Calculated properties

HSE06 on r2SCAN geometries run on low-density a-InGaZnO4 (ρ = 5.24 g/cm³), In atom (bonded to 5 O at 2.08 to 2.22 Å), melt-quench model no. 8, without defects (remark: such values missed their lab check, which had only other elements; a learned potential made the glass) finished: ¹¹⁵In quadrupolar coupling constant C_Q = 165 MHz